With DFT (r2SCAN), we obtain for a (201) slab of ZrCuSi [Pnma, No. 62] a surface energy γ of 2.12 J/m².